{"compound": "GaAl3Sb2As2", "space_group": "Pmm2", "method": "MN15", "alloy formation enthalpy from the Pmm2 parent compounds GaAl₃As₄ and GaAl₃Sb₄ [meV atom⁻¹]": 35.63}